Calculated properties

Q: What does r2SCAN+D3(BJ) give for a neutral Pd-on-Hf antisite in HfTaPd6 (P63/mmc) (32-atom cell, from the pure elements)?
A: The formation energy is 2.50 eV.

Task: estimate the DFT-HSE06 result for the neutral V_Ta defect in intermetallic TiTa2Nb6 (C2/m, no. 12) (relative to the pure elements, supercell of 36 atoms) (remark: doubtful: it includes the strain energy of another functional's geometry).
Answer: formation energy 3.05 eV